{"compound": "HfTe2", "space_group": "P-3m1", "method": "HSE06", "theoretical band gap [eV]": 0.00}
{"compound": "PbAgAs", "space_group": "No. 131", "method": "AM05", "density of states within about 0.2 eV of the Fermi energy [states/eV per atom]": 0.254}
{"compound": "SnPtBa6O2", "space_group": "No. 123", "method": "LDA", "formation enthalpy [eV per atom]": -1.41}
{"compound": "TiHf3O8", "space_group": "No. 65", "method": "PBE", "unit-cell parameter a [Å]": 7.107, "b lattice parameter [Å]": 10.07, "lattice parameter c [Å]": 3.570, "D_calc [g/cm^3]": 9.243, "mean nearest-neighbour distance [Å]": 2.154}
{"compound": "TiHfS2Se2", "system": "isolated sheet, +3% in-plane biaxial strain", "method": "PBEsol", "remark": "doubtful", "conduction band minimum below the vacuum level [eV]": 5.49}
{"compound": "Ge5Si11", "space_group": "No. 6", "system": "-2% biaxial strain parallel to (010)", "method": "r²SCAN", "unit-cell parameter a [Å]": 6.577, "b lattice parameter [Å]": 3.915, "lattice parameter c [Å]": 12.57, "D_calc [g/cm^3]": 3.449, "mean nearest-neighbour distance [Å]": 2.341, "shortest center-to-vertex distance in the Ge coordination polyhedron [Å]": 2.353}
{"compound": "LuTlO2", "space_group": "No. 166", "method": "PBE0@PBE", "theoretical Eg (direct) [eV]": 3.126}
{"compound": "Pd6GeSi2", "space_group": "No. 174", "method": "SevenNet-0 (machine-learned potential)", "cell volume per atom [Å³ per atom]": 14.9}
{"compound": "zinc-blende SiSn", "method": "PBEsol", "cell volume per atom [Å³ per atom]": 27.0}
{"compound": "CoTi2La3O9", "space_group": "No. 123", "system": "at p = 16 GPa", "method": "LDA", "unit-cell parameter a [Å]": 3.779, "lattice parameter c [Å]": 11.13, "D_calc [g/cm^3]": 7.470, "mean nearest-neighbour distance [Å]": 2.004, "average distance from the Co site to its 6 nearest neighbors [Å]": 1.863}
{"compound": "Ta2NbTi2C5", "space_group": "No. 160", "method": "PBEsol", "cell volume per atom [Å³ per atom]": 10.6}
{"compound": "HgCdSe2", "space_group": "P63mc", "method": "SevenNet-l3i5+D3(BJ) (machine-learned potential)", "single-crystal elastic constant C44 [GPa]": 9.31, "Poisson's ratio from the Hill-averaged bulk and shear moduli": 0.394, "polycrystalline longitudinal sound velocity [km s⁻¹]": 3.071, "transverse elastic wave velocity in the polycrystal [km s⁻¹]": 1.286, "Debye temperature from elastic constants [K]": 140.6}